Computed values

formula	space group	case	theory	result
2H-WSSe	P63mc	+1.5% shear strain between [1-100] and [11-20]	PBE+D3(BJ)	E_strain 1.191 meV/atom; shear stress 1.369 GPa
ZnCrF6	R-3	on the lattice of ZnPtF6	PBE	max. atomic spin moment ms 1.978 μ_B